Computed values

Sn₂GeZnO₄ (#6), two-dimensional structure, 2 layers thick; optB88-vdW; directionally averaged hole effective mass (harmonic mean): 0.996 m_0
MgZn₃CdO₅ (magnesium zinc cadmium oxide) (#8); PBE+D3; directionally averaged hole effective mass (harmonic mean): 0.447 m_0
BiSbS3 (Cm); GLLB-SC; directionally averaged hole effective mass (harmonic mean): 1.100 m_0
Au₃AsS₃ (#161); PBEsol; directionally averaged hole effective mass (harmonic mean): 0.761 m_0; polycrystalline shear modulus in the Voigt-Reuss-Hill approximation: 11.43 GPa; E_Hill: 31.03 GPa; elastic stiffness c11: 48.54 GPa; elastic stiffness c12: 24.44 GPa; elastic stiffness c13: 32.66 GPa
SiC₃O₈ (#5); r²SCAN; directionally averaged hole effective mass (harmonic mean): 1.788 m_0; Γ-point frequency of the computational cell's topmost phonon branch: 1253 cm-1; mixing energy relative to SiO₂ and CO₂ in the P41212 structure: 32.58 meV atom⁻¹
2H-MoTe2 (P63/mmc), sheet, 3 layers; GLLB-SC (remark: doubtful); directionally averaged hole effective mass (harmonic mean): 0.672 m_0
MoSeTe (#164), two-dimensional structure, 2 layers thick; GLLB-SC; directionally averaged hole effective mass (harmonic mean): 0.730 m_0
Sn5PbS4Se2 (Amm2); PBE; directionally averaged hole effective mass (harmonic mean): 0.125 m_0